Calculated properties

| Crystal | System | Functional | Remark | Thermochemical threshold at 0 K [eV] |
|---|---|---|---|---|
| electron-induced heterolytic dissociation PH2(CF3) → PH2⁻ + CF3⁺ in the gas phase | - | PBE0-D3(BJ)//ωB97X-D3(BJ) | not checked against measurements | 10.86 |
| the gas-phase dissociative ionization e⁻ + GeHMe3 → GeMe3 + H⁺ + 2 e⁻ | - | B2GP-PLYP-D3(BJ)//ωB97X-D3(BJ) | not checked against measurements | 17.14 |
| dissociative electron ionisation of isolated AlH(OH)2 (products: AlH(OH), OH⁺, 2 e⁻) | - | CCSD(T)//ωB97X-D3(BJ) | not checked against measurements | 18.51 |
| the gas-phase dissociative ionization e⁻ + MoO2(acac)2 → MoO(acac)2 + O⁺ + 2 e⁻ | acac: acetylacetonato | B2GP-PLYP-D3(BJ)//ωB97X-D3(BJ) | not checked against measurements | 19.38 |